DFT results

Cs(OF2)(PF6) in P21/m; HSE06 hybrid DFT; theoretical Eg^dir: 6.23 eV